Calculations on Nb4V3WAl4 in P2/m, #10 with SCAN yield a near-Fermi-level density of states (DOS, window half-width ≈ 0.4 eV) of 0.770 states/eV per atom.

With r2SCAN-L, we obtain for Ta3Pd in Pm-3n, #223 a formation energy per atom of -0.12 eV atom⁻¹.

Calculations on Ba2CaMgZn2Se6 in C2/m, #12 with r2SCAN (remark: doubtful: the cell and its end members may not have kept one structure) yield a ΔE_mix vs. Cmcm BaCaZnSe3 and Cmcm BaMgZnSe3 of -0.318 meV atom⁻¹.

With HSE06, we obtain for Zn3In2Te2 in R-3m, #166 (on the lattice of Ni3In2Te2) a calculated bandgap of 0.00 eV.

Calculations on Ca4TiN4 in P-1, #2 with r2SCAN yield a formation energy per atom of -1.36 eV atom⁻¹.

Calculations on Y2Se3 in R-3c, #167 with HSE06 yield a c13 of 47.31 GPa, a c33 of 87.39 GPa, a c44 of 28.37 GPa, a Hill-averaged Poisson ratio of 0.336, an aggregate compressional wave velocity VP of 4.442 km s⁻¹ and an isotropic aggregate VS of 2.210 km s⁻¹.

Calculations on HfTiAl2 in P4/mmm with HSE06 yield a near-Fermi-level density of states (DOS, window half-width ≈ 0.2 eV) of 0.558 states/eV per atom and an average Fermi velocity of 5.336 10⁵ m/s.

With r2SCAN, we obtain for MgP3 in R-3m, #166 (on the lattice of AlP3) a near-Fermi-level density of states (DOS, window half-width ≈ 0.2 eV) of 0.323 states/eV per atom.

Calculations on NbRh2 in Cmcm, #63 with r2SCAN (remark: without LO-TO splitting) yield a highest phonon wavenumber at q = 0 (without LO–TO splitting) of 219 cm^-1.

With r2SCAN, we obtain for Na3TaSe4 in I-42m, #121 a conduction-band effective mass of 1.08 mₑ.

With PBEsol, we obtain for cubic perovskite BaZrO3 (+1% uniaxial strain along [001]) an E_strain of 1.156 meV atom⁻¹ and an applied uniaxial stress (σ > 0 for tension) of 2.777 GPa.

Calculations on Al (-2.4% uniaxial strain along [111]) with PBEsol (remark: doubtful: the k-mesh, or the interpolation on it, may be too coarse) yield an E_strain of 3.938 meV atom⁻¹ and an applied uniaxial stress (σ > 0 for tension) of -3.812 GPa.